DFT results

compound & symmetry & theory & conduction band edge spin splitting (HSE06+G0W0 with SOC) [eV] & SOC-corrected G₀W₀ bandgap (HSE06 starting point) [eV] & energy of the lowest unoccupied d state above the CBM (G0W0 on HSE06, with SOC) [eV] \\
\hline
iron molybdenum oxide Fe$_3$MoO$_6$ & #146 & spin-polarised G0W0 from HSE06 (with PBEsol+U's spin-orbit coupling added) & 0.00 & 1.67 & 0.00 \\